DFT results

We ran r²SCAN+rVV10 on the band of the C-C stretch of CH3 bonded to C (one mode per cell) at the reacting site after the step O-MoCl4* + BEt3 → O-MoEtCl3* + BEt2Cl (earlier: MoCl5 binds at O-H and loses Cl as HCl) on SiO₂(101) (α-cristobalite, 4.9 single silanols/nm²) (1.6 nm² supercell) (remark: such values missed their lab check in r2SCAN+rVV10; the product may have lower forms) and found that its ν̃_harm is 980 cm⁻¹ and its vibrational wavenumber in the harmonic approximation with hydrogen exchanged for deuterium is 868 cm⁻¹.